Q: What does mBEEF give for CsICl<sub>6</sub> [#166]?
A: The hole mass (harmonic mean over directions) is 1.282 m_e.

Task: estimate the r2SCAN meta-GGA result for the (110) surface of Hf2VC3 [I4/mmm] (4.5 Å film).
Answer: surface energy 1.6 J/m²

Q: What does DFT (PBEsol) give for the (100) surface of La2Cu2O5 [C2/m] (18.3 Å film)?
A: The density of states within about 0.2 eV of the Fermi level is 0.276 states/eV per atom.

Task: estimate the N12 result for a (110) slab of ordered Hf<sub>0.2</sub>Zr<sub>0.4</sub>Ti<sub>0.4</sub>N [#107] (6.6 Å thick).
Answer: density of states within about 0.2 eV of the Fermi level 0.408 states/eV per atom

Task: estimate the r2SCAN meta-GGA result for a neutral missing Ge atom (site 4 of 13) in ordered Sn<sub>0.1875</sub>Ge<sub>0.8125</sub> [#8] (supercell of 48 atoms).
Answer: mean outward shift of the defect site's first shell of neighbours -0.532 Å and largest shift of a host atom 2.090 Å

Task: estimate the HSE06 hybrid DFT result for a neutral Nb-on-vanadium antisite defect in NbVP [#157] (supercell of 27 atoms).
Answer: density of states within about 0.4 eV of the Fermi level 0.426 states/eV per atom

Task: estimate the MGGAC result for Li substituting for Si in Lu2Si2O7 [C2/m] (1 in 6).
Answer: net spin moment of the cell 3.001 μB and largest spin moment on one atom 0.708 μB

Task: estimate the r2SCAN meta-GGA result for ordered Cd<sub>0.125</sub>Hg<sub>0.875</sub>S<sub>0.5</sub>Se<sub>0.5</sub> [#6].
Answer: lattice constant a 7.413 Å, lattice constant b 4.275 Å and lattice constant c 14.18 Å